Simulation summary

HSE06 with spin–orbit coupling gives InGaN2 in Pmc21 a undoped conductivity over relaxation time (900 K) of 0.00030 ×10¹⁸ per Ω m s.
r2SCAN with spin–orbit coupling gives ordered CaTe0.8S0.2 in No. 71 a undoped conductivity over relaxation time (900 K) of 0.00024 ×10¹⁸ per Ω m s.
r2SCAN with spin–orbit coupling predicts that Ag2SrGe2 in No. 139 (remark: The undoped crystal's own electrons and holes change the coefficient by 10 μV/K or more up to 10²⁰ per cm³ at 300 K, up to 10²¹ at 600 K and up to 10²¹ at 900 K, and the second set's often at heavier doping and lower temperature too. Those values hang on the overlap, and on giving electrons and holes the same relaxation time. r2SCAN can close a real gap) has a undoped conductivity over relaxation time (300 K) of 580 ×10¹⁸ per Ω m s, a undoped conductivity over relaxation time (600 K) of 580 ×10¹⁸ per Ω m s and a undoped conductivity over relaxation time (900 K) of 580 ×10¹⁸ per Ω m s.
r2SCAN with spin–orbit coupling predicts that Sb2Se3 in No. 167 (remark: The undoped crystal's own electrons and holes change the coefficient by 10 μV/K or more up to 10¹⁸ per cm³ at 300 K, up to 10¹⁹ at 600 K and up to 10²⁰ at 900 K, and the second set's often at heavier doping and lower temperature too. Those values, of which some even have their sign reversed, hang on the gap, and on giving electrons and holes the same relaxation time. r2SCAN usually makes a gap too narrow. HSE06 gives these bands a gap of 0.30 eV) has a undoped conductivity over relaxation time (a, 300 K) of 0.58 ×10¹⁸ per Ω m s, a undoped conductivity over relaxation time (a, 600 K) of 3.6 ×10¹⁸ per Ω m s, a undoped conductivity over relaxation time (a, 900 K) of 8.0 ×10¹⁸ per Ω m s, a undoped conductivity over relaxation time (c, 300 K) of 0.31 ×10¹⁸ per Ω m s, a undoped conductivity over relaxation time (c, 600 K) of 2.0 ×10¹⁸ per Ω m s and a undoped conductivity over relaxation time (c, 900 K) of 4.7 ×10¹⁸ per Ω m s.
r2SCAN with spin–orbit coupling predicts that La2GeI2 in No. 166 (remark: The undoped crystal's own electrons and holes change the coefficient by 10 μV/K or more up to 10¹⁹ per cm³ at 600 K and up to 10²⁰ at 900 K, and the second set's often at heavier doping and lower temperature too. Those values, of which some even have their sign reversed, hang on the gap, and on giving electrons and holes the same relaxation time. r2SCAN usually makes a gap too narrow. HSE06 gives these bands a gap of 0.60 eV) has a undoped conductivity over relaxation time (300 K) of 0.00021 ×10¹⁸ per Ω m s, a undoped conductivity over relaxation time (600 K) of 0.12 ×10¹⁸ per Ω m s and a undoped conductivity over relaxation time (900 K) of 1.2 ×10¹⁸ per Ω m s.
r2SCAN with spin–orbit coupling gives montroydite (HgO) in No. 62 a undoped conductivity over relaxation time (900 K) of 0.0019 ×10¹⁸ per Ω m s.
r2SCAN with spin–orbit coupling gives CdI2-type HfTe2 (remark: The undoped crystal's own electrons and holes change the coefficient by 10 μV/K or more up to 10²⁰ per cm³ at 300 K, up to 10²⁰ at 600 K and up to 10²¹ at 900 K, and the second set's often at heavier doping and lower temperature too. Those values, of which some even have their sign reversed, hang on the overlap, and on giving electrons and holes the same relaxation time. r2SCAN can close a real gap. HSE06 gives these bands no gap) a undoped conductivity over relaxation time (300 K) of 54 ×10¹⁸ per Ω m s, a undoped conductivity over relaxation time (600 K) of 58 ×10¹⁸ per Ω m s and a undoped conductivity over relaxation time (900 K) of 63 ×10¹⁸ per Ω m s.
HSE06 with spin–orbit coupling predicts that Bi2BaSe4 in No. 63 has a undoped conductivity over relaxation time (a, 300 K) of 0.00090 ×10¹⁸ per Ω m s, a undoped conductivity over relaxation time (a, 600 K) of 0.14 ×10¹⁸ per Ω m s, a undoped conductivity over relaxation time (a, 900 K) of 1.0 ×10¹⁸ per Ω m s, a undoped conductivity over relaxation time (b, 300 K) of 0.00049 ×10¹⁸ per Ω m s, a undoped conductivity over relaxation time (b, 600 K) of 0.074 ×10¹⁸ per Ω m s and a undoped conductivity over relaxation time (b, 900 K) of 0.48 ×10¹⁸ per Ω m s.